{"formula": "bare Co(0001)", "case": "surface Co atom (bonded to 9 Co, and to O of the adsorbate; 0.1 Å above the adsorbate-free surface's top heavy atom; one of 2 alike) beside the adsorbed product of the step OH* → O* + H* (earlier: OH is adsorbed alone), coverage 1.19 per nm²", "xc": "PBEsol ΔSCF on r2SCAN+rVV10 geometries", "remark": "the product may have lower forms; about the mean of a spin-split line", "Co 2p3/2 binding energy shift relative to the substrate peak [eV]": 0.01}